Calculated properties

HSE06 gives CdZn₄Se₅ (R3m) (-2.25% biaxial strain in the (0001) plane) an out-of-plane strain ε⊥ for the (0001) orientation of 1.495 %.
In the lab, Co3N (hexagonal close-packed) shows a density of 7.92 g/cm³. PBEsol gives tricobalt nitride (P6̄m2) a unit cell dimension a of 2.570 angstrom, a lattice parameter c of 6.408 angstrom, a density ρ of 8.643 g cm⁻³ and an average nearest-neighbour interatomic distance of 2.055 angstrom.
BEEF-vdW predicts that 1:2 ordered perovskite barium calcium tantalate (+1.5% shear strain between [1-100] and [11-20]) has a total energy per atom referenced to zero strain of 0.808 meV per atom and a shearing stress (τ) of 1.128 GPa.
LDA predicts that Sr2PdAgN (P4/mmm) has a calculated VBM–CBM gap of 0.00 eV.
rev-vdW-DF2 predicts that SrSe₃ (Pc) (remark: doubtful: it includes the strain energy of another functional's geometry) has a ΔEf of -1.01 eV per atom.
MS1 predicts that hafnium germanate (I4₁/amd) has an electron effective mass m* of 0.45 mₑ.
PBEsol predicts that Ti₄ZnC₂S (P6̄m2) has a density of states within about 0.2 eV of the Fermi energy of 0.523 states/eV per atom, a shear modulus (VRH average) of 93.52 GPa, a Young's modulus E in the Hill approximation of 233.2 GPa, an elastic stiffness coefficient c11 of 324.6 GPa, an elastic stiffness coefficient c12 of 80.85 GPa and an elastic stiffness coefficient c13 of 76.49 GPa.
optB88-vdW predicts that ScNb2Si (P4/mmm) (remark: doubtful) has an average vF of 3.008 10⁵ m/s.